compound, space group, case, theory, computed smallest direct gap [eV]
Pb2Zn2SSe3, R3m, on the lattice of Hg2Zn2SSe3, DFT-PBEsol, 0.971
Cd3Hg2SeTe4, R3m, (10-10) plane strained biaxially by -1.6%, DFT-r2SCAN, 0.213